Calculated properties

Pb3SnTe4 (lead tin telluride) (space group Pm-3m) by r2SCAN+rVV10 → elongation of the Wulff shape 1, Wulff shape flatness 1, Wulff area ratio A_{hkl}/A_total for the dominant form 53 %, Wulff-shape surface energy Σγ_hkl A_hkl/ΣA_hkl 0.38 J m⁻², formation energy of a 5-nanometer particle -0.330 eV/atom, Wadell sphericity of the Wulff polyhedron 0.932
BiCuOSe (space group P4/nmm) by HSE06 → hole Fermi surface complexity factor (HSE06) 6.8, smallest eigenvalue of the HSE06 hole effective mass tensor 0.62 m_0, HSE06 hole effective mass along the heaviest direction 1.40 m_0, HSE06 minimum direct VB1–VB2 splitting near the VBM 0.20 eV, assured p-type complexity factor at the HSE06 level 1.3, assured m*_DOS,h (HSE06) 0.97 m_0
Cu2ZnSiTeS3 (space group Cm), (110) surface by r2SCAN+rVV10 (remark: from the mean of two faces 1.0 eV apart) → χ (semilocal DFT) 3.61 eV, ionization potential (semilocal DFT) 4.91 eV
Cu2CdSnTe4 (space group I-42m), interstitial H by the study of a defect (r2SCAN+rVV10, against HSE06's band edges) → defect formation energy at mid-gap under the most favorable growth conditions 1.72 eV
SnRu15C64O64 (space group C2/m) by r2SCAN+rVV10 → volumetric mass density 2.58 g/cc, formation energy with respect to competing phases 278 meV atom⁻¹, cohesive energy Ec 6.07 eV/atom
intermetallic PtAgBi2(10-10) surface (space group P-3m1) by RPBE → energy of hydrogen adsorption with the revised Perdew–Burke–Ernzerhof (RPBE) functional 0.078 eV, CO adsorption energy (RPBE) -0.42 eV, ΔE(*H) − ΔE(*CO) (GGA-RPBE) 0.50 eV
Mg8Zn8Si16BiAs31 (space group P1) by HSEsol → theoretical fundamental gap including spin–orbit effects 1.48 eV, volumetric mass density 4.31 g/cc, formation energy with respect to competing phases 30 meV atom⁻¹
Cu2MgGeTe4 (space group I-42m) by HSEsol → V/N 27.7 Å³/atom